DFT results

[optB88-vdW//rev-vdW-DF2] PtSi (100) [No. 62], outer planes as cut: Si/Pt2/Si/Si at depths of 0.0/1.0/2.0/2.8 Å, axes: 5.7 × 3.6 × 6.0 Å (remark: not checked against measurements): work function = 5.18 eV; vs experiment: PtSi (Pnma): work function 4.97 eV
[PBE0-D3(BJ)/SMD//B3LYP-D4] neutral Si–O bond hydrolysis in Si(OH)3–OSi(OH)3 (SiO2 cluster model) in water, 1 further explicit water, in pure water, associative path (remark: this method missed its lab check): Gibbs energy of the reactant complex relative to the separated reactants (25 °C) = -2.0 kJ/mol, Gibbs energy of the first transition state relative to the separated reactants (Si-O forms, 25 °C) = 60.7 kJ/mol, Gibbs energy of the intermediate relative to the separated reactants (adduct, 25 °C) = 59.2 kJ/mol, Gibbs energy of the second transition state relative to the separated reactants (Si-O breaks and 2 H transfers, 25 °C) = 104.3 kJ/mol, Gibbs energy of the product complex relative to the separated reactants (25 °C) = 14.8 kJ/mol
[LDA] yttrium-doped Hf0.5Zr0.5O2, monoclinic P21/c polymorph, 6.25% cation-site substitution, 1.56% of O sites vacant as compensation, in-plane lattice fixed to the polar phase's (001) plane at +2% biaxial strain, most stable orientation of this phase, one Hf15Zr15Y2O63 special quasirandom structure (remark: not checked against measurements): calculated band gap (counting any defect levels) = 3.61 eV
[r2SCAN+rVV10//rev-vdW-DF2] surface reaction CH2CH_ads → C2H2_ads + H_ads on single-crystal Ir(111) (remark: the same calculation in rev-vdW-DF2 missed its lab check): activation barrier from the adsorbed reactant = 0.21 eV
[HISS] beta-Si3N4 [P63/m], Zn on Si's site, net spin 1 μB at charge -1 and 0 μB at charge -2 (remark: such values missed their lab check): vertical emission energy if radiative (electron capture at charge -1) = 3.64 eV, vertical photoionization energy (electron release from charge -2) = 5.56 eV, vertical emission energy if radiative (hole capture at charge -2) = 1.06 eV, vertical photoionization energy (hole release from charge -1) = 2.99 eV
[r2SCAN] oxygen vacancy (V_O) close to the interface between amorphous HfO2 and amorphous In2O3, 0.6 Å into the amorphous In2O3 from interface 1, total charge +1, reaction: H in the O vacancy → the vacancy + H on a nearby anion (remark: one path at one site in one model; the products have a lower arrangement; only H's modes are counted; not checked against measurements): zero-point correction to the forward barrier (with hydrogen) = -0.069 eV, zero-point correction to the forward barrier (with deuterium) = -0.049 eV, zero-point correction to the reverse barrier (with hydrogen) = -0.191 eV, zero-point correction to the reverse barrier (with deuterium) = -0.135 eV, zero-point correction to the reaction energy (with hydrogen) = 0.122 eV, zero-point correction to the reaction energy (with deuterium) = 0.087 eV
[LAK on r2SCAN geometries] Ge (Fd-3m) with As on 1.56% of the Ge sites (6.8×10²⁰ cm⁻³), periodic array of neutral dopants, at the undoped r2SCAN lattice, no spin-orbit coupling, conduction band edge taken at L (remark: not checked against measurements; the sampled k-points may miss some valleys): Fermi level above the conduction band edge = 0.337 eV
[B2GP-PLYP-D3(BJ)//ωB97X-D3(BJ)] gas-phase dissociation ScMe3 → ScMe2 + CH3 (remark: not checked against measurements): bond dissociation energy at 0 K = 2.87 eV